Q: What does PBEsol, with HSE06's band energies give for ordered Ge₀.₁₂₅Si₀.₈₇₅C in Pmm2 (carriers: holes)?
A: The hole density-of-states effective mass (HSE06 bands) is 1.76 m₀.

Q: What does r2SCAN give for Tb₅YN₄ in P3̄m1?
A: The formation energy per atom is -1.5 eV atom⁻¹.

Q: What does r2SCAN give for CaWON₂ in P2₁?
A: The mean atomic volume is 12 Å3/atom.

Task: estimate the a symmetry test for piezoelectricity result for CuAl₄O₈H₃ in R3̄m.
Answer: maximum electromechanical coupling coefficient k_t² 0.0 %, maximum longitudinal piezoelectric strain coefficient 0.0 pC/N, magnitude of the longitudinal piezoelectric coefficient d_33 along c 0.0 pC/N, highest longitudinal piezoelectric stress constant 0.00 C/m2, maximum effective transverse piezoelectric coefficient e31,f 0.00 C/m2 and maximum longitudinal piezoelectric voltage coefficient 0.0 mV m/N

Q: What does Boltzmann equation in PET-OMat, on a structure that the potential relaxed and DFT didn't give for Cs₂Mn₂O₃ in P2₁/c (temperature: 300)?
A: The average phonon thermal conductivity at room temperature from Boltzmann transport with an ML potential is 1.50 W m-1 K-1, the phonon thermal conductivity in the direction of highest conductivity at room temperature from Boltzmann transport calculations with an ML potential is 1.84 W m-1 K-1, the Boltzmann-transport lattice thermal conductivity κ_l along the poorest-conducting direction at room temperature from a machine-learned force field is 1.23 W m-1 K-1, the lattice thermal conductivity anisotropy ratio κ_max/κ_min at room temperature (BTE, machine-learned potential) is 1.49, the average lattice thermal conductivity without isotope scattering at room temperature from the Boltzmann transport equation with a machine-learned interatomic potential is 1.50 W m-1 K-1 and the average phonon linewidth-to-frequency ratio at room temperature from the Boltzmann transport equation with a machine-learned interatomic potential is 5.50 %.

Task: estimate the PBEsol result for LaMg₂TaN₄ in P3₁21.
Answer: formation energy per atom -1.2 eV atom⁻¹

Q: What does phonons alone in r2SCAN, at 300 K give for MgTi₂N₃ in P3̄m1 (spin-orbit: if heavy)?
A: The phonon-limited electrical resistivity at room temperature is 70.38 μΩ·cm and the electronic mean free path ℓ at room temperature from r²SCAN, with any spin–orbit coupling correction included is 2.3 nm.

Q: What does r2SCAN+U give for CuBe₃AlO₅ in P3m1 (temperature: 300, grain: 20)?
A: The lattice thermal conductivity along the c axis at room temperature (BTE, r2SCAN+U) is 30.45 W m-1 K-1.